Calculated properties

- orthorhombic CuNaSr [Cmcm]: r²SCAN, quasi-harmonic to first order r2SCAN-calculated average linear thermal expansivity at T = 300 K 29.7 ppm/°C, Grüneisen γ (300 K, r²SCAN) 0.89, thermal pressure coefficient αK_T at 300 K calculated with r²SCAN 1.13 MPa/K
- trigonal ordered Hg0.5Cd0.5S [P3m1]: r²SCAN+rVV10 bulk modulus B 62 GPa
- orthorhombic BaMg2Se3 [Cmcm]: r²SCAN, of the electrons alone, at long wavelengths Δn 0.039, refractive index (RI) 2.310
- α-CTa2 [P-3m1]: r²SCAN, intrinsic part, bands filled at 300 K collinear spin Hall conductivity from r2SCAN with spins parallel to the spin current 78 ħ/e S/cm, σ_SH (r2SCAN) -1178 ħ/e S/cm